ZrAgScSe$_4$ (Imma), point defect Lu$_\text{Sc}$, 1 in 4; rev-vdW-DF2; theoretical widest gap near the Fermi level 0.208 eV; theoretical gap between filled and empty levels 0.208 eV
TaVCSi (P$\bar{3}$m1), point defect N$_\text{C}$ (next to 6 V), 1 in 8; PBEsol+DMFT; largest lasting moment of a d shell in the paramagnet 0.157 μB; largest instantaneous moment of a d shell 1.784 μB